Simulation summary

[r2SCAN] In₅GaAl₂N₂P₆ in Cm: average Ga nearest-neighbor distance = 1.952 Å, average In nearest-neighbor distance = 2.349 Å